Crystal, Space group, Method, Heat of formation [eV/atom]
Ag2CuCa3, Pnma, r²SCAN, -0.2
GaIn3Pt2Sc2, Cm, r²SCAN, -0.8
U2RhSi3, P6/mmm, r²SCAN, -0.7
Ba2In3Ga5, P-4m2, r²SCAN, -0.5
In3AuRh4, P4/mmm, r²SCAN, -0.4
Co6YP4, P-6m2, r²SCAN, -0.7
CaBa4F10, I4/m, r²SCAN, -4.2
SnHoRbTe3, P2_1/m, r²SCAN+rVV10, -1.2